O6Ta2V (P4_2/mnm), substitutional Co impurity at the Ta site, 1 in 8 by r2SCAN meta-GGA (remark: not the ground state) → calculated widest gap near the Fermi level 0.245 eV, calculated gap between filled and empty levels 0.000 eV
Ba2O6SSi2Zn (P1), far pair by HSE06 hybrid DFT → calculated widest gap near the Fermi level 5.103 eV, calculated gap between filled and empty levels 5.103 eV, interaction energy of the pair (negative for attraction) 0.479 eV
wakefieldite (O4VY), substitutional Dy impurity at the Y site, 1 in 6 by MS-PBEl → calculated widest gap near the Fermi level 1.194 eV, calculated gap between filled and empty levels 1.056 eV; vs measured: undoped O4VY (I41/amd): optical gap 4.0 eV (absorption edge, approximate)
ordered K1.5Na0.5FeO4 (P-3m1), substitutional Mn impurity at the Fe site, 1 in 4 by HSE06 hybrid DFT (remark: doubtful) → calculated widest gap near the Fermi level 2.204 eV